Simulation summary

Crystal, Symmetry, Case, Theory, Result, experiment
tricopper germanide, "P6₃/mmc, hexagonal", "nickel substitutional on copper (Ni_{Cu}), on 1 of 18 sublattice sites", HSE06, substitutional energy -0.24 eV, -
Zr2RuZn3, R-3m, "neutral Zn vacancy, 24-atom cell", r2SCAN, mean outward displacement of first-shell atoms from the defect site -0.070 Å; largest host-atom relaxation distance 0.123 Å, -
Pt4PdCu7, P-3m1, -, LDA, D(E) averaged from about 0.4 eV below to about 0.4 eV above E_F 0.412 states/eV per atom, -
Rb₂Zn₃S₄, "Ibam, orthorhombic", "neutral sulfur vacancy (V_{S}), 36 atoms/cell", HISS, calculated widest gap in the density of states around E_F 3.500 eV; calculated electronic gap between occupied and empty levels 3.500 eV, -
Ge₃Se₄, "C2/m, monoclinic", "(010)-oriented surface, 7.4 Å thick film", r2SCAN+SOC, calculated bandgap 0.69 eV, -
Cu₄Hg₂Si₂S₄TeSe₃, "P1, triclinic", -, r2SCAN, ΔE_f -0.39 eV per atom, -
CaPt₃P, "I4mm, tetragonal", -, HSEsol+SOC, calculated bandgap 0.00 eV, "CaPt3P (antiperovskite-based tetragonal, P4/nmm): band gap 0 eV (a metal, no gap)"
InAl₂NP₂, "Imm2, orthorhombic", -, WC, calculated bandgap 0.82 eV, -